DFT-r2SCAN gives the substitutional-interstitial Ag-N pair (Ag on the Cu site) in cubic Cu [Fm-3m] (108-site supercell, 4.03 Å apart, sharing 1 host neighbour, N beside 6 Cu) (remark: not checked against measurements) a binding energy (positive for attraction) of 0.009 eV.